orthorhombic ordered Hg₀.₅Zn₀.₅S in Pmc2₁, #26 was studied in HSE06, where its lattice parameter along the a axis equals 3.981 Å, its lattice parameter b equals 6.961 Å and its unit-cell edge length c equals 6.571 Å.

Within HSEsol, a Br_{Cl} center in tetragonal Cu₂Te₂O₅Cl₂ in P4̄, #81 (1 in every 8 substituted) (remark: not the ground state; doubtful) is found to have a calculated maximum gap around the Fermi energy of 2.908 eV.

Within HSEsol, monoclinic Cr₂FeSe₄ in C2/m, #12 is found to have a calculated Eg of 0.69 eV.

The (0 1 0) face of orthorhombic ZnAu₄Ge in Fddd, #70 (6.7 Å slab) was studied in HSEsol, where its calculated Eg equals 0.00 eV.

A neutral V_{Sn} center in cubic SnPdScLi in F4̄3m, #216 (32-atom simulation cell) was studied in HSE06, where its calculated gap between the highest occupied and lowest unoccupied levels equals 0.000 eV.

An As_{Bi} center in rhombohedral Al₂Bi₂BaO₇ in R32, #155 (1 in every 8 substituted) was studied in PET-OMat-S (machine-learned potential), where its ΔE_sub equals -0.74 eV.

Within HSE06, the (1 0 0) face of monoclinic IrSbAs in P2₁/c, #14 (11.6 Å slab) is found to have an ionization potential (IP) of 4.98 eV.

The (010) surface of USi in Pnma (3.5 Å film) was studied in PBEsol+SOC, where its net magnetic moment μ equals 1.29 μB per atom.

Within PBEsol, a Te_{S} center in orthorhombic Hg₂CdS₂Se in Cmc2₁, #36 (1 in every 12 substituted) is found to have a ΔE_sub of 0.40 eV.

Bi substituting for Sb in BaInSb in Pnma (1 in 8) was studied in HSE06, where its calculated gap between the highest occupied and lowest unoccupied levels equals 0.000 eV.

Lu substituting for Sr in scheelite SrWO4 in I41/a (10% Lu) was studied in HSE06, where its calculated maximum gap around the Fermi energy equals 5.571 eV, its calculated gap between the highest occupied and lowest unoccupied levels equals 0.069 eV and its net spin magnetic moment per cell equals 1 μ_B.

Within PBEsol, the (0 1 0) face of orthorhombic Al₅Cu₂CoRu in Imm2, #44 (12.3 Å slab) is found to have a N(E) within ~0.2 eV of EF of 0.610 states/eV per atom and a maximum atom-resolved spin moment of 0.000 μ_B.

Within r²SCAN+D4, an As_{S} center (site 2 of 4) in monoclinic Cd₈S₄SeTe₃ in Pm, #6 (1 in every 8 substituted) is found to have a ΔE_sub of 2.10 eV.

Within r2SCAN, the (0001) surface of TiZn6 in R-3m (6.9 Å film) is found to have a calculated Eg of 0.00 eV.

The (1 1 0) face of tetragonal InNbHf in I4mm, #107 (12.5 Å slab) was studied in r²SCAN+D3(BJ), where its surface formation energy equals 2.10 J/m².

An As_{Se} center (site 7 of 10) in trigonal Pt₃SnZrSe₁₀ in P3m1, #156 (1 in every 30 substituted) was studied in r²SCAN+D3(BJ), where its lattice parameter along the a axis equals 3.766 Å, its unit-cell edge length c equals 27.61 Å, its avg. dopant–NN distance (3 neighbors) equals 2.492 Å and its lattice volume change on a per-atom basis equals -1.042 %.

Within HSE06, a neutral Al_{Ga} center (site 5 of 6) in triclinic AlGa₆InP₈ in P1, #1 (32-atom supercell, elemental reference states) (remark: doubtful: it includes the strain energy of another functional's geometry) is found to have an E_f of -0.16 eV.

Bi substituting for Po in PoSbBr in P3m1 (1 in 9) was studied in optB88-vdW, where its calculated gap between the highest occupied and lowest unoccupied levels equals 0.000 eV.

Ga substituting for Pt in Mn2PtNi5 in Pbam (1 in 4) was studied in r2SCAN, where its lattice parameter along the a axis equals 5.101 Å, its lattice parameter b equals 10.21 Å, its unit-cell edge length c equals 3.626 Å, its avg. dopant–NN distance (12 neighbors) equals 2.565 Å and its lattice volume change on a per-atom basis equals -0.802 %.

Within LDA (VWN), the (001) surface of CaAg2Sn in Pmmn (10.6 Å film) is found to have a N(E) within ~0.2 eV of EF of 0.287 states/eV per atom.

tetragonal Ta₄HfC₅ in I4/m, #87 was studied in PBEsol (remark: without LO-TO splitting), where its highest Γ-point phonon frequency equals 658 cm-1.

Within r2SCAN, a Sn_{Bi} center (site 2 of 2) in monoclinic BiSrO₃ in C2/c, #15 (1 in every 8 substituted) is found to have a ΔE_sub of -1.53 eV.

A neutral V_{Li} center in cubic AlPtHfLi in F4̄3m, #216 (32-atom supercell, elemental reference states) was studied in PBEsol, where its E_f equals 0.97 eV.

A (10-11) film of Ir3Sn4 (about 7 Å thick) was studied in HSE06 (remark: doubtful), where its N(E) within ~0.2 eV of EF equals 0.343 states/eV per atom.